First-principles data

| Compound | Method | Remark | Log10 of the desorption rate constant in s⁻¹ (200 °C) | Log10 of the desorption rate constant in s⁻¹ (300 °C) | Log10 of the desorption rate constant in s⁻¹ (400 °C) |
|---|---|---|---|---|---|
| SiCl3N(C(CH3)(NCH3))(CH3) adsorbed on Ni/Si-terminated NiSi(111) | detailed balance with unit sticking on optB88-vdW//rev-vdW-DF2 | the same calculation in rev-vdW-DF2 missed its lab check on binding energies; a lower, chelated state may have been missed | 6.5 | 9.0 | 10.6 |
| SiH4 surface species on ScSi(010) with Sc and Si in the topmost layer (axis lengths c < a < b) | detailed balance with unit sticking on optB88-vdW//rev-vdW-DF2 | the same calculation in rev-vdW-DF2 missed its lab check on binding energies | 3.7 | 5.8 | 7.2 |